DFT results

At the PBEsol+DMFT level, cubic AsP3V12 (Fm-3, No. 202) shows a largest long-lived d-shell local moment in the paramagnetic state of 0.139 Bohr magnetons, a highest instantaneous on-site magnetic moment of the d electrons of 1.839 Bohr magnetons and a quasiparticle mass enhancement 1/Z of 1.242.
According to DFT (r2SCAN), the rhombohedral BaGa2Ir(11-20) surface (R-3m, No. 166) (8.6-Å-thick slab) has an E_vac − EF of 3.2 eV.
According to DFT (r2SCAN), rhombohedral AlB2CaGaO7 (R3c, No. 161) has a mean atomic volume of 13 Å³/atom.
At the r²SCAN+D3(BJ) level, monoclinic Pt2S4SeTaTe (Cm, No. 8) shows a mean atomic volume of 21 Å³/atom.
At the DFT (r2SCAN) level, tetragonal SZr (P4/nmm, No. 129) shows a cell length a of 3.600 Å and a c lattice constant of 5.553 Å. Measurements on it find a = 3.55, c = 6.31 Å (tetragonal).
At the BEEF-vdW level, tetragonal CdCu6O12Sn4Zn (I4mm, No. 107) (remark: doubtful: it includes the strain energy of another functional's geometry) shows an E_form of -0.8 eV/atom.
According to DFT-PBEsol, the rhombohedral Au3CuMg4(11-20) surface (R-3m, No. 166) (6.8-Å-thick slab) has an E_vac − EF of 4.0 eV.
At the MACE-MPA-0 (machine-learned potential) level, the (110) surface of Ba2IrO6 (Fm-3m) (11.4 Å film) shows a surface energy per unit area of 0.3 J/m^2.
According to BEEF-vdW, trigonal Se7TaTeW3 (P3m1, No. 156) has an electronic DOS in a window of about ±0.4 eV centered on the Fermi energy of 0.262 states/eV per atom.
According to DFT (r2SCAN), orthorhombic MnNi6Pt5 (Cmmm, No. 65) has an electronic DOS in a window of about ±0.4 eV centered on the Fermi energy of 0.989 states/eV per atom, a spin polarisation in the vicinity of the Fermi level of -53.26 % and a largest atomic spin magnetic moment of 3.876 Bohr magnetons.
According to BEEF-vdW, cubic Ba2O6SeZn (Fm-3m, No. 225) has an E_form of -1.8 eV/atom.
At the DFT (r2SCAN) level, hexagonal close-packed Al shows an electronic DOS in a window of about ±0.4 eV centered on the Fermi energy of 0.381 states/eV per atom.
At the DFT (r2SCAN) level, the neutral Vac_V defect in tetragonal CN2Ti2V (I4mm, No. 107) (supercell of 30 atoms) shows a mean outward relaxation of the nearest neighbours around the defect of 0.062 Å and a largest atomic shift in the host crystal of 0.213 Å.
According to DFT-PBEsol, the neutral V_In defect (site 1 of 5) in monoclinic As2In5N2Sb (Cm, No. 8) (supercell of 30 atoms) has a largest atomic shift in the host crystal of 0.540 Å.
At the BEEF-vdW level, the Mg_Al defect (site 1 of 2) in D022 Al3Ta (site fraction 1/27) shows an electronic DOS in a window of about ±0.4 eV centered on the Fermi energy of 0.210 states/eV per atom.
According to hybrid DFT (HSE06), the orthorhombic AsMgPd2(001) surface (Pnma, No. 62) (8.4-Å-thick slab) (remark: doubtful: it includes the strain energy of another functional's geometry) has a surface energy per unit area of 1.0 J/m^2.